crystal & case & functional & remark & result \\
\hline
threefold-coordinated Si atom with one dangling bond and three Si neighbours, near the interface between HfO2 and Si(001) & 0.7 Å into the Si from interface 2, the lower (001) face of Si against HfO2, total charge 0, reaction: Si-F + H2O → Si-OH + HF & DFT-r2SCAN & one path at one site in one model; an end point may not be fully relaxed; the path dips below its start; not checked against measurements & initial-state energy EIS referenced to the isolated neutral passivated dangling bond and H2O(g) -0.77 eV \\
C dangling-bond center (C occupying an outermost-layer Si site, three back bonds to C) near the interface in model 4 of SiO2 on the (0001) and (000-1) faces of 4H-SiC & 0.9 Å into the 4H-SiC from interface 1, the Si face, (0001), of 4H-SiC against SiO2, total charge 0, reaction: C-Cl + H2O → C-OH + HCl & DFT-HSE06 & one path at one site in one model; the bonds that change differ from those named; not checked against measurements & initial-state energy EIS referenced to the isolated neutral passivated dangling bond and H2O(g) 0.44 eV; energy of the transition state with respect to a lone neutral passivated site and a free H2O molecule 2.96 eV; final-state energy EFS measured from the neutral passivated site and gas-phase H2O at infinite separation 0.76 eV \\
a Ga dangling bond (backed by three N) near the interface of SiO2 on the polar faces of Al0.25Ga0.75N & 0.6 Å into the Al0.25Ga0.75N from interface 1, the metal face, (0001), of Al0.25Ga0.75N against SiO2, total charge 0, reaction: among the atoms of Ga-H + H2O, a step that breaks Ga-H and O-H and forms Ga-O and H-H & RPBE & one path at one site in one model; not checked against measurements & initial-state energy EIS referenced to the isolated neutral passivated dangling bond and H2O(g) -1.29 eV; final-state energy EFS measured from the neutral passivated site and gas-phase H2O at infinite separation -0.54 eV \\
Si dangling bond back-bonded to three O atoms near the SiO2/Si(001) interface & 3.1 Å into the amorphous SiO2 from interface 1, total charge 0, reaction: Si-H + H2O → Si-OH + H2 & RPBE & one path at one site in one model; not checked against measurements & initial-state energy EIS referenced to the isolated neutral passivated dangling bond and H2O(g) -0.05 eV; energy of the transition state with respect to a lone neutral passivated site and a free H2O molecule 1.74 eV; final-state energy EFS measured from the neutral passivated site and gas-phase H2O at infinite separation -0.52 eV \\